First-principles data

wurtzite GaN alloyed with Ca and Si at 16.7% and 16.7% of the cation sites, respectively, (0001) film at 0% biaxial strain, one quasi-random Ga32Ca8Si8N48 cell by r2SCAN+rVV10 -> (Z*11 + Z*22)/2 of N, mean, with axis 3 along c -2.68 e, mean Born effective charge of nitrogen parallel to the c axis -2.76 e